Computed values

| crystal | space group | case | functional | minimum Ta–Te interatomic distance in charge state 0 [angstrom] | Ta dopant offset from the lattice site at q = 0 [angstrom] | minimum Ta–Te interatomic distance in charge state -1 [angstrom] | Ta dopant offset from the lattice site at q = -1 [angstrom] |
|---|---|---|---|---|---|---|---|
| Mg₃CdTe₄ | No. 215 | Ta at the Mg position, ordered phase of the alloy | DD-RSH-CAM | 2.78 | 0.09 | 2.78 | 0.32 |